First-principles data

## Ti2MoWGe4Si4 (C222)
LDA results
remark: doubtful: it includes the strain energy of another functional's geometry
E_f: -0.39 eV atom⁻¹

## Cd2CsKOSe2 (No. 8)
LDA results
E_f: -1.08 eV atom⁻¹

## FeV4W3 (No. 229)
RPA@PBEsol results
remark: doubtful: it includes the strain energy of another functional's geometry
ΔE_mix vs. Pm-3m VW and Pm-3m VFe: -13.74 meV per atom

## MgScRh4 (F-43m)
PET-OMAD-S (machine-learned potential) results
E_f: -0.48 eV atom⁻¹

## BaCuGaPd (No. 160), -1.5% biaxial strain in the (0001) plane
GGA-PBEsol results
remark: doubtful
elastic strain energy: 5.666 meV per atom

## Hf2SiO (P63/mmc), +1% biaxial strain in the (0001) plane
r2SCAN+SOC results
density of states within about 0.2 eV of the Fermi energy: 0.282 states/eV per atom
elastic strain energy: 2.178 meV per atom
mean biaxial stress (tension positive): 2.361 GPa

## MoTa2Ti (No. 216)
GGA-PBEsol results
lowest q = 0 optical phonon frequency ν_opt (minus sign if imaginary): 135.8 cm-1
e-ph coupling constant: 1.139
electron mean free path at 300 K: 2.283 nm

## BrFISc (No. 160)
SevenNet-l3i5+D3(BJ) (machine-learned potential) results
cell volume per atom: 22.9 A^3/atom

## Ir2SiZn (No. 123)
GGA-PBEsol results
basal-plane ρλ: 14.01 10⁻¹⁶ Ω m²
polycrystalline Poisson's ratio ν (Hill average): 0.328
polycrystalline P-wave velocity: 4.918 km/s
transverse wave speed c_T in a polycrystalline solid: 2.489 km/s
elastic Debye temperature θ_D: 351.1 K

## CaGeTe2 (No. 166)
GGA-PBEsol results
E_f: -0.81 eV atom⁻¹

## Ca2SiGeO6 (Fm-3m)
r²SCAN results
remark: without LO-TO splitting
top zone-centre optical mode: 919 cm-1

## DyNaS2 (No. 166), +2% biaxial strain in the (11-20) plane
GGA-PBEsol results
lowest q = 0 optical phonon frequency ν_opt (minus sign if imaginary): 105.6 cm-1

## ordered InAs0.4Sb0.6 (No. 44), -1.5% biaxial strain in the (001) plane
PET-OMat-S (machine-learned potential) results
lowest q = 0 optical phonon frequency ν_opt (minus sign if imaginary): 31.25 cm-1

## SrCaMn4P4 (Cmmm)
r²SCAN results
remark: doubtful: it relaxed to a cell whose proportions differ from the given one's by over 8%
density of states within about 0.4 eV of the Fermi energy: 0.504 states/eV per atom
spin polarisation in the vicinity of the Fermi level: -21.77 %
maximum phonon frequency at Γ (simulation cell): 383.7 cm-1
largest on-site spin moment: 2.115 Bohr magnetons

## YAlWO6 (P312)
r²SCAN results
crystal density: 6.212 g/cc
average nearest-neighbor distance: 1.947 angstrom
cell length a: 5.009 angstrom
cell length c: 4.868 angstrom
Y-site bond length averaged over the 6 nearest neighbours: 2.297 angstrom

## HfS2Se2W (No. 12), on the lattice of HfTiS2Se2
HSE results
density of states within about 0.2 eV of the Fermi energy: 0.542 states/eV per atom